Calculated properties

With HSE12, we obtain for ZnC4H4O4 (C2, #5) a calculated direct gap E_g,dir of 7.662 eV.

With MEAM (force field), we obtain for A15 V3Pt (+2.4% biaxial strain in the (001) plane) a lowest zone-centre optic mode frequency (negative when imaginary) of 99.14 cm-1.

With PBEsol, we obtain for Ti2Nb3N5 (P-6m2) a transverse wave speed c_T in a polycrystalline solid of 5.142 km/s and a Debye temperature (elastic) of 782.4 K.

Calculations on TaNb3W2Zn2 (I4mm) with PET-OMat-S (machine-learned potential) yield a bulk modulus K of 176 GPa.